Task: estimate the r2SCAN result for an O atom (bonded to 3 In and 1 Zn; 3.45 Å from the defect) at interstitial H (charge +1; as a hydroxyl; nearest metals Zn at 2.4 Å, In at 2.5 Å, Ga at 2.6 Å, Ga at 2.9 Å and In at 2.9 Å) in amorphous oxide with a metal composition of In:Ga:Zn = 3:1:2 (remark: such values missed their lab check; a learned potential made the glass; includes a lasting rearrangement of the glass).
Answer: quadrupole coupling C_Q of ¹⁷O -2.54 MHz and field-gradient asymmetry η 0.61

Q: What does HSE06 give for S on Si's site next to interstitial C in diamond cubic Si [Fd-3m] (charge +1, spin 1/2, about Cs symmetry, nucleus: Si with 4 Si at 2.35 to 2.36 Å, 3.37 Å from the atom with the most spin, mean of 2 alike) (remark: the isotropic part lacks core polarization)?
A: The isotropic ²⁹Si hyperfine coupling a is -23.5 MHz and the axial ²⁹Si hyperfine coupling b (A∥ = a + 2b) is -5.07 MHz.